Simulation summary

dimerized Si(100)-(2×1) with one terminal Si-H bond per dimer atom, etch step (*Si)2(*SiH)SiH + HCl(g) → (*Si)(*SiH)SiHCl + *SiH (HCl breaking the Si-Si back bond; biaxially strained by -2%), in-plane cell area of 1.14 nm² by RPBE//r²SCAN+rVV10 (remark: not checked against measurements) → energy of adsorption before reaction (negative = favourable) 0.10 eV, E_rxn (product minus isolated reactants) 0.32 eV
(101) surface of α-cristobalite SiO2 with a single-silanol density of 4.9 nm⁻², etch step (*O)3Si(NH2) + H2O(g) → (*O)3Si(OH) + NH3(g) (H2O replacing NH2), in-plane cell area of 1.63 nm² by HSE06-D3(BJ)//r²SCAN+rVV10 with a ωB97M-V cluster correction (remark: not checked against measurements) → energy of adsorption before reaction (negative = favourable) -0.69 eV, overall reaction energy (isolated reactants to isolated products) -0.29 eV, reaction energy from separated reactants to adsorbed products -0.56 eV, energy required to desorb the volatile reaction product 0.27 eV